Within r2SCAN meta-GGA, Ti2NbAl3 in No. 65 is found to have a calculated band-gap energy of 0.0 eV.
The neutral point defect V_Te (site 1 of 2) in Ag2SnGeTe4 in No. 42 (32-atom cell) was studied in HSE06 hybrid DFT, where its N(E) within ~0.4 eV of EF equals 0.044 states/eV per atom.
LaFeSi2 in P21/m was studied in DFT (PBEsol), where its N(E) within ~0.4 eV of EF equals 0.566 states/eV per atom.
Within DFT (PBEsol), CuCd2GaS4 in No. 8 is found to have an atomic volume of 21 Å3/atom.
Within vdW-DF2, MgYNi2Ga2 in No. 164 is found to have a N(E) within ~0.2 eV of EF of 0.635 states/eV per atom.
The (100) face of Ga5P4Sb in No. 82 (17.6 Å film) was studied in r2SCAN meta-GGA, where its mean nearest-neighbour distance equals 2.382 Å, its film thickness measured between the outermost atomic centers equals 17.32 Å and its shortest interatomic distance equals 2.271 Å.
The (100) face of Ca2MgPd2 in No. 71 (8.6 Å film) was studied in vdW-DF-cx, where its E_vac − EF equals 2.5 eV.
Within PET-MAD-S 1.6 (machine-learned potential), SrLa3Ag2Zn2 in Cm is found to have an atomic volume of 28 Å3/atom.
The (100) face of In2Ga2AlAs5 in No. 119 (8.2 Å film) was studied in DFT-LDA, where its E_vac − E_VBM equals 5.1 eV.
Within HSE06 hybrid DFT, the point defect Ir_Zn (site 2 of 2) in α-Zn3V2O8 (1 in 6) (remark: doubtful: it includes the strain energy of another functional's geometry) is found to have an energy of substitution of 3.6 eV.
Within DFT (PBEsol), In2Al3P4Sb in No. 160 is found to have a transverse elastic wave velocity in the polycrystal of 3.046 km/s and a θD^el of 350.1 K.
Te substituting for S in SO3 in P21/c (1 in 8) was studied in rVV10 (remark: doubtful: the cell isn't fully relaxed), where its calculated widest gap in the density of states around EF equals 2.382 eV and its calculated energy separation between the highest filled and lowest empty states equals 2.382 eV.
Within HSE06 hybrid DFT, the (010) face of Mg3SSe2 in No. 9 (18.6 Å film) is found to have an E_vac − E_VBM of 6.8 eV.
Within HSE06 hybrid DFT, Hf substituting for Y (site 2 of 3) in LaY5N6 in C2/m (1 in 20) is found to have an energy of substitution of -0.4 eV.
The point defect O_C in tetragonal YC2 (1 in 16) was studied in DFT (PBEsol), where its energy of substitution equals -2.5 eV.
A neutral F vacancy (site 2 of 3) in Rb2KYF6 in P21/c (40-atom cell) was studied in HSE06 hybrid DFT, where its calculated widest gap in the density of states around EF equals 6.551 eV, its calculated energy separation between the highest filled and lowest empty states equals 1.207 eV, its total spin moment ms of the cell equals 1 μB and its maximum spin magnetic moment on a single atom equals 0.045 μB.
HfTi2N2 in No. 71 was studied in r²SCAN+SOC (remark: doubtful: it includes the strain energy of another functional's geometry), where its formation energy per atom equals -1.7 eV per atom.
Within GW (G0W0@r²SCAN), CaFeO2Cl in No. 12 (remark: not the ground state) is found to have a calculated widest gap in the density of states around EF of 3.189 eV and a calculated energy separation between the highest filled and lowest empty states of 3.189 eV.
Within Stillinger-Weber (force field), CdZn2STe2 in No. 156 is found to have a lowest zone-center optical phonon frequency (negative if imaginary) of 53.87 cm⁻¹.
Sc4TeSe5 in No. 5 was studied in SevenNet-l3i5+D3(BJ) (machine-learned potential), where its formation energy per atom equals -1.6 eV per atom.
Zn2SnAs3 in No. 9 was studied in DFT (PBEsol), where its N(E) within ~0.4 eV of EF equals 0.381 states/eV per atom.
Within PET-OMat-S (machine-learned potential), CoNi2Pt2Pd in No. 119 is found to have a θD^el of 327.9 K.
Pt4Sn3GeSe4 in No. 1 was studied in PET-OMat-S (machine-learned potential), where its atomic volume equals 21 Å3/atom.
Within HSE06 hybrid DFT, a slab model of the (110) surface of Sc2ZnGa (about 9 Å thick, with Au for the outermost Ga) is found to have a N(E) within ~0.2 eV of EF of 0.535 states/eV per atom.
Within r²SCAN+D3(BJ), a neutral N interstitial in ScGe3 in Cmcm (32-atom cell) is found to have a N(E) within ~0.4 eV of EF of 0.299 states/eV per atom.
Within r²SCAN+rVV10, the point defect Pb_Li in LiCl in No. 216 (1 in 27) is found to have a total spin moment ms of the cell of 1 μB and a maximum spin magnetic moment on a single atom of 0.317 μB.
The (100) face of PtSbAs in No. 14 (12.5 Å film) was studied in r2SCAN meta-GGA, where its mean nearest-neighbour distance equals 2.505 Å, its film thickness measured between the outermost atomic centers equals 10.57 Å and its shortest interatomic distance equals 2.398 Å.
BaPbTiNbO6 in No. 139 was studied in MACE-MPA-0 (machine-learned potential), where its formation energy per atom equals -2.7 eV per atom.
Within r2SCAN meta-GGA, the (10-10) face of Y3Ni2CuAl3 in No. 189 (6.0 Å film) is found to have a surface formation energy of 1.6 J m⁻².
CsNaHgF6 in P312 was studied in DFT-LDA, where its N(E) within ~0.4 eV of EF equals 0.615 states/eV per atom.
Within DFT (PBEsol), TaMnFeSn in F-43m is found to have an arithmetic mean of the Voigt and Reuss shear moduli of 124.1 GPa, an E_VRH of 315.6 GPa, an elastic stiffness c11 of 395.6 GPa, an elastic stiffness c12 of 147.0 GPa and an elastic stiffness c44 of 124.0 GPa.
The point defect Zn_Al in Ti3Al in No. 139 (1 in 9) was studied in PET-OMat-S (machine-learned potential), where its energy of substitution equals 0.5 eV.